| formula | symmetry | case | functional | remark | calculated bandgap energy [eV] |
|---|---|---|---|---|---|
| MnVO4 | Pmn21 | (100) surface, 4.3 Å film | DFT (PBE) | doubtful: the gap is so narrow that the bands may be crossed or inverted | 0.06 |